{"compound": "Y2NiHfO6", "space_group": "P21/c", "system": "(112) surface", "method": "r2SCAN+U", "surface energy σ [J m-2]": 1.39}
{"compound": "Hf3Au2N2", "space_group": "Pmmn", "method": "DFT-r2SCAN", "incompressibility [GPa]": 192}
{"compound": "W3TeS5", "space_group": "Cm", "method": "r2SCAN+rVV10", "average volume per atom [Å³/atom]": 19.5}
{"compound": "Mg3ZnO4", "space_group": "Pmn21", "method": "DFT-r2SCAN", "incompressibility [GPa]": 130}
{"compound": "Li5Zn2GaN4", "space_group": "I-4", "method": "DFT-HSE06", "computed minimum vertical gap between the valence and conduction bands [eV]": 2.73, "computed fundamental gap including spin–orbit effects [eV]": 2.73}
{"compound": "Na2ZnGeTe4", "space_group": "I-4", "method": "DFT-r2SCAN", "modulus of rigidity (G) [GPa]": 5, "Young's modulus (Y) [GPa]": 15}
{"compound": "1T-MnO2", "space_group": "P-3m1", "system": "ion: H, by: interstitial, directions: 1", "method": "r2SCAN+U (on a learned potential's structures, which DFT didn't relax again where its forces were small, with any size correction from that potential's own relaxations)", "remark": "here with no correction for the supercell's size", "lowest energy barrier for long-range migration of interstitial H [eV]": 0.06}
{"compound": "Ti9Ru15Ge8", "space_group": "Amm2", "method": "DFT-r2SCAN", "net spin moment [μB/atom]": 0.00}
{"compound": "Cs2W3O8F4", "space_group": "C2", "method": "r2SCAN+rVV10", "net spin moment [μB/atom]": 0.00}
{"compound": "Ti8C2N", "space_group": "C2/m", "method": "DFT-r2SCAN", "net spin moment [μB/atom]": 0.00}
{"compound": "Na3Zn4InF12", "space_group": "Pm", "method": "derived from HSE06, and from the study of self-trapping (r2SCAN+rVV10, with the carrier's self-interaction removed), with any spin-orbit correction", "computed band gap (including any spin-orbit correction) minus the self-trapped hole level depth [eV]": 1.08}
{"compound": "Mg24Zn4PdV3O32", "space_group": "I4/mmm", "method": "r2SCAN+U", "enthalpy of formation [eV/atom]": -2.67}
{"compound": "ScRhTe(10-10)", "space_group": "P6_3mc", "method": "DFT-r2SCAN", "work function φ [eV]": 3.98}
{"compound": "MoTeO6", "space_group": "P2_1/c", "method": "r2SCAN+U", "enthalpy of formation [eV/atom]": -1.45}
{"compound": "Ti2RuO6", "space_group": "Cmmm", "method": "DFT-r2SCAN", "crystal density [g/cm^3]": 5.15, "E_compound − E_competing phases [meV atom⁻¹]": 33, "E_coh per atom [eV/atom]": 6.22, "DOS(E_F) [per eV per atom]": 0.22}
{"compound": "HgOS(01-12)", "space_group": "R-3m", "method": "r2SCAN+rVV10", "remark": "a learned potential puts a cut that couldn't be used 0.06 J/m² lower; the crystal distorts in a learned potential", "semilocal IP [eV]": 6.78, "electron affinity (semilocal DFT) [eV]": 4.89}
{"compound": "Ca3SnO", "space_group": "R-3m", "method": "DFT-HSE06", "computed band-gap energy [eV]": 1.02}
{"compound": "TiSn7O16", "space_group": "C2", "method": "r2SCAN+rVV10", "computed band-gap energy [eV]": 2.65}
{"compound": "Ti2V10W3Ag5", "space_group": "P4/mmm", "method": "DFT-PBEsol", "enthalpy of formation [eV/atom]": -0.02}
{"compound": "Ni9Al6Si10", "space_group": "Imm2", "method": "DFT-r2SCAN", "enthalpy of formation [eV/atom]": -0.50}
{"compound": "MnFe4NSe4", "space_group": "P2/c", "method": "DFT-r2SCAN", "maximum local moment m_max [Bohr magnetons]": 3.75, "J_s [T]": 0.00}
{"compound": "BaAgAl3(112)", "space_group": "I4mm", "method": "DFT-r2SCAN", "surface energy σ [J m-2]": 0.78}
{"compound": "MgAs2", "space_group": "I4_122", "method": "r2SCAN+rVV10", "crystal density [g/cm^3]": 4.04, "E_compound − E_competing phases [meV atom⁻¹]": 48, "E_coh per atom [eV/atom]": 3.06}
{"compound": "Mg2TaN3", "space_group": "Cmcm", "method": "DFT-r2SCAN", "net spin moment [μB/atom]": 0.00}
{"compound": "monoclinic LaPO4(110)", "system": "against: GaN", "method": "band alignment (HSE06, as a correction to r2SCAN)", "conduction-band discontinuity ΔE_C with respect to GaN (HSE06 hybrid functional) [eV]": 2.40, "valence-band discontinuity ΔE_v seen by holes from GaN (HSE06 hybrid functional) [eV]": 1.88, "HSE06 limiting barrier height from GaN at the most stable surface [eV]": 1.88}
{"compound": "Nb5Si3P", "space_group": "P63/mcm", "system": "face: (0 0 1)", "method": "a learned potential, on slabs that it relaxed and DFT didn't", "⟨γ⟩_Wulff (MLIP-relaxed slabs, not DFT-relaxed) [J m-2]": 2.19, "relative area of the predominant {hkl} family on the equilibrium crystal shape (ECS), from MLIP-optimized slabs without DFT reoptimization [%]": 35, "equilibrium morphology flatness from MLFF-optimised slabs without DFT re-optimisation": 1.19, "equilibrium morphology elongation (slabs optimised with an ML potential, not with DFT)": 1, "sphericity of the equilibrium crystal shape from slabs relaxed with a machine-learning potential rather than DFT": 0.97, "proportion of the equilibrium habit covered by {001} faces, based on MLP-relaxed slabs without DFT re-relaxation [%]": 0.00}
{"compound": "MnAl2Si", "space_group": "P6_3/mmc", "method": "DFT-r2SCAN", "net spin moment [μB/atom]": 0.00}
{"compound": "Bi2Sn2S5(100)", "space_group": "Pnma", "method": "DFT-r2SCAN", "surface energy σ [J m-2]": 0.15}
{"compound": "Mg3Ni3Al2", "space_group": "P4/mmm", "system": "(001) surface, no spin", "method": "DFT-r2SCAN", "surface energy σ [J m-2]": 0.82}
{"compound": "KNa2Cu2AgP2", "space_group": "P-3m1", "method": "DFT-r2SCAN", "incompressibility [GPa]": 38}
{"compound": "W2Pt", "space_group": "P4/nmm", "method": "DFT (LDA)", "average volume per atom [Å³/atom]": 15.2}
{"compound": "NbMoO4", "space_group": "P2/c", "method": "DFT-r2SCAN", "average volume per atom [Å³/atom]": 11.6}